Simulation summary

[r²SCAN] ordered Zn0.4Cd0.2Hg0.4Se0.4Te0.6 in P1, no. 1: average volume per atom = 30.1 Å^3/atom
[PET-OMat-S (machine-learned potential)] CoPdNi3 in Cm, no. 8: average volume per atom = 11.8 Å^3/atom